DFT results

Crystal & Space group & Method & Remark & Result \\
\hline
Rb$_3$Nd$_2$SmO$_6$ & C2/m & DFT (r2SCAN) & 4f levels left out & ΔE$_{hull}$ 1 meV atom⁻¹; crystal density 5.87 g/cm^3 \\
GdOs2Si2 & I4/mmm & DFT (r2SCAN) & - & average imaginary part of the interband relative permittivity (800–2500 nm) 22 \\
YBaTe2F & P4/mmm, #123 & r2SCAN+rVV10 shifted to the HSE06 gap & - & refractive index extrapolated to infinite wavelength 2.47; ε$_∞$ 6.11; refractive index at a wavelength of 589 nm 2.90; long-wavelength Δn 0.395; double refraction for 589 nm light 0.785; direct-transition absorption onset at α = 1 × 10⁴ cm⁻¹ 2.08 eV \\
La$_3$Pd$_5$ & P$\bar{6}$2m & DFT (r2SCAN) & - & ρλ along the worst axis 33.3 ×10⁻¹⁶ Ω m² \\
dietzeite (Ca$_2$CrO$_4$(IO$_3$)$_2$·H$_2$O) & - & DFT (r2SCAN) & - & mean Bader atomic volume of calcium 11.8 Å³; mean Bader atomic volume of chromium 7.2 Å³; mean Bader atomic volume of hydrogen 1.8 Å³; mean Bader atomic volume of iodine 17.5 Å³; mean Bader atomic volume of oxygen 16.0 Å³ \\
LaCuGa$_{11}$ & C2/m & DFT (r2SCAN) & - & absorption cross section per particle volume (C$_{abs}$/V) for a small sphere immersed in water, 400 to 700 nm 6.0 μm²/μm³; absorption cross section per particle volume (C$_{abs}$/V) for a small sphere immersed in water, 700 to 1350 nm 1.6 μm²/μm³ \\
MgNiRh2N & P4/mmm & DFT (r2SCAN) & - & average Bader charge of Mg 1.61 e; average Bader charge of Ni 0.24 e; average Bader charge of Rh -0.37 e; average Bader charge of N -1.10 e \\
LaPdAl$_4$ & Pmma & DFT (r2SCAN) & - & La 5d projected DOS at the Fermi level (states/eV per La atom) 1.02; La 4f projected DOS at the Fermi level (states/eV per La atom) 0.10; Pd 4d projected DOS at the Fermi level (states/eV per Pd atom) 0.20; Al 3p projected DOS at the Fermi level (states/eV per Al atom) 0.23 \\